Simulation summary

crystal; space group; case; theory; result
RbAlAsH; P3m1; -; HSE06 hybrid DFT; formation energy -0.5 eV per atom
Zn4Cu6VTa; I4/mmm, #139; +3.6% shear, axes [110] and [001]; r2SCAN meta-GGA; lowest optical phonon at the zone centre (negative if imaginary) 84.01 cm⁻¹
GaInPSb; Pmm2, #25; +1.5% uniaxial deformation along [100]; HSE06 hybrid DFT; lowest optical phonon at the zone centre (negative if imaginary) 36.97 cm⁻¹
GaYSc2N4; R3m, #160; -; vdW-DF3-opt1; hole mass (harmonic mean over directions) 0.683 m_e
ScGaN2; R-3m; -; DFT (PBEsol); volume 10 Å³ per atom
AlWTiC; P-3m1, #164; -; optB86b-vdW; formation energy -0.4 eV per atom
AuBGeO4; I-4, #82; -; DFT (PBEsol); "elastic constant C33 158.3 GPa; elastic constant C44 3.20 GPa; Poisson's ratio (Hill average) 0.455"
CoFeCaSiP; Imm2, #44; -; HSE06 hybrid DFT; volume 14 Å³ per atom
AlGaAsSb; P3m1, #156; biaxial ε_∥ = -1.2%, (0001) plane; Hartree-Fock; computed smallest direct gap 6.267 eV
CdMgTe2; Amm2, #38; -; rev-vdW-DF2; volume 35 Å³ per atom
La3NOSe2; C2/m, #12; -; r2SCAN+D3(BJ)-ATM; computed band gap 2.2 eV
Ba2CuO2Cl; R-3m; -; HSE06 hybrid DFT; highest zone-centre vibration of the computed cell 636.3 cm⁻¹